Crystal & Symmetry & System & Functional & Remark & Result \\
\hline
Mn2FeCoNi8 & #69 & - & r2SCAN meta-GGA & not the ground state & mean atomic volume 11.2 Å3/atom \\
CaHe2TiF6 & #225 & - & DFT (PBEsol) & - & bulk modulus B 61 GPa \\
TaW3N4 & #35 & - & r2SCAN meta-GGA & - & mass per unit volume 15.85 g cm⁻³; average nearest-neighbor distance 2.192 Å; unit-cell parameter a 5.752 Å; unit-cell edge length b 5.766 Å; unit-cell parameter c 4.981 Å; average nearest-neighbor distance at the 6-coordinate W site 2.200 Å \\
MgGa3 & #221 & - & PBEsol+SOC & doubtful & mean carrier speed at the Fermi energy 12.21 10⁵ m/s \\
CsKTeBr4I2 & #119 & - & DFT-LDA & - & hole effective mass m_h* harmonically averaged over directions 1.107 m_0; largest normal-mode wavenumber at the simulation cell's Brillouin-zone center 199.9 1/cm \\
TiNbCuAl3 & R3m & - & DFT (PBEsol) & - & mean density of states in a window of roughly ±0.4 eV centred on E_F 0.666 states/eV per atom; largest normal-mode wavenumber at the simulation cell's Brillouin-zone center 543.4 1/cm; mixing enthalpy with respect to R-3m Nb2CuAl3 and R-3m Ti2CuAl3 4.751 meV per atom \\
Mo5Ru3 & #123 & with the lattice vectors of Ta5Ru3 & HSEsol & - & mean density of states in a window of roughly ±0.2 eV centred on E_F 0.865 states/eV per atom \\
MgY2S3 & #164 & - & SevenNet-l3i5 (machine-learned potential) & - & elastic stiffness constant C44 40.15 GPa; VRH Poisson's ratio 0.332; polycrystalline longitudinal elastic wave velocity v_l 5.354 km/s; transverse elastic wave velocity in the polycrystal 2.687 km/s; Debye characteristic temperature from elastic data 327.4 K \\
LaMn2Ga2C & #123 & - & MACE-MPA-0 (machine-learned potential) & - & largest normal-mode wavenumber at the simulation cell's Brillouin-zone center 517.3 1/cm \\
MgTe2 & #58 & - & DD-r2SCANH & - & calculated lowest direct bandgap 1.520 eV \\
Pt2IrAg & #47 & - & DFT (PBEsol) & - & VRH Poisson's ratio 0.348; polycrystalline longitudinal elastic wave velocity v_l 4.378 km/s; transverse elastic wave velocity in the polycrystal 2.116 km/s; Debye characteristic temperature from elastic data 286.5 K \\
Rb2AgRhH6 & #164 & ε_biax = -4.5% in the (0001) plane & DFT (PBEsol) & - & mean atomic volume 14.6 Å3/atom \\
CaRh2C2 & #70 & - & MACE-MPA-0 (machine-learned potential) & - & lowest zone-centre optic mode frequency (negative when imaginary) 80.27 1/cm \\
Rb3SeO4H & #215 & - & HSE06+BSE & - & exciton binding energy (lowest direct state) 1.375 eV; excitation energy of the lowest-lying bright excitonic state 3.421 eV; RI at 589 nm (incl. excitons) 1.717 \\
InAl5As3Sb3 & P3m1 & - & r2SCAN meta-GGA & - & lowest zone-centre optic mode frequency (negative when imaginary) 34.70 1/cm; average κ_L at 300 K 25.27 W/(m K); basal-plane (⊥ c) lattice thermal conductivity at T = 300 K 30.26 W/(m K); average lattice thermal conductivity of the isotopically pure crystal at 300 K 25.68 W/(m K) \\
YLa2Ga3 & #123 & - & HSE06 hybrid DFT & - & mean density of states in a window of roughly ±0.2 eV centred on E_F 0.351 states/eV per atom; shear modulus (VRH average) 36.19 GPa; E_Hill 90.34 GPa; elastic stiffness constant C11 87.11 GPa; elastic stiffness constant C12 46.51 GPa; elastic stiffness constant C13 44.72 GPa \\